Calculated properties

Calculations on ZnSiN2 (R3m) with GGA-PBE yield an electron effective mass of 0.20 electron masses.
Calculations on O2 Si1 (Fddd) (+1% biaxial strain in (001), no Poisson relaxation) with BLYP yield an electron effective mass of 0.66 electron masses. In the lab, O2 Si1 (amorphous) shows an electron mass of 0.5 m_e (film, tunnelling effective mass, thermally grown thin oxide, Fowler-Nordheim tunnelling).
Calculations on Pb2ZrTiO6 (P4mm) with GLLB-SC (remark: doubtful) yield an electron effective mass of 0.37 electron masses.
Calculations on Cl3 I3 Rb2 Te1 (R3m) with revPBE yield an electron effective mass of 0.47 electron masses.
With GGA-PBEsol, we obtain for Cd5Zn2SSe6 (R3m) (+4.5% biaxial strain in the (10-10) plane) (remark: doubtful: the gap is so narrow that the bands may be inverted) an electron effective mass of 0.05 electron masses.
Calculations on Bi2 In1 Sb1 Se6 (R3m) with PBE+D3(BJ) yield an electron effective mass of 0.20 electron masses.
With GGA-PBE, we obtain for Nb1 O8 Ti2 Y1 (I-4) (remark: doubtful) an electron effective mass of 1.54 electron masses.
With GGA-PBE, we obtain for emplectite (CuBiS2) (-3% uniaxial deformation along [100]) an electron effective mass of 0.47 electron masses.